Calculations on Ba2ReGeO6 (space group P-3m1) with PBEsol (remark: doubtful: the cell and its end members may not have kept one structure) yield a mixing enthalpy with respect to P63/mmc BaReO₃ and P63/mmc BaGeO₃ of 84.08 meV/atom.